Calculated properties

## Nb2Ir3Ru3 (P-6m2), 1 + 1 superlattice
HISS+SOC results
calculated electronic band gap: 0.00 eV

## InGaPSb (P2221)
DFT-r2SCAN results
E_f: -0.25 eV/atom

## SrPtSnSiGe (P4mm), 1 + 1 superlattice
HLE17 results
near-Fermi-level density of states (DOS, window half-width ≈ 0.4 eV): 0.314 states/eV per atom

## Cr4AlGa (P4/nmm), 2 + 2 superlattice
AM05 results
near-Fermi-level density of states (DOS, window half-width ≈ 0.4 eV): 0.780 states/eV per atom